Simulation summary

r2SCAN meta-GGA gives Mg substituting for Ni at the Σ9 (221)[1-10] symmetric tilt grain boundary in CsCl-type NiAl (most stable site, one solute atom per 0.74 nm²) a shortest Mg-Ni distance from the solute of 2.39 Å, a shortest Mg-Al distance from the solute of 2.58 Å, an atoms-in-molecules (AIM) charge of the Mg solute atom of 1.55 e and a volume of the Voronoi polyhedron around the Mg solute of 12.7 Å³.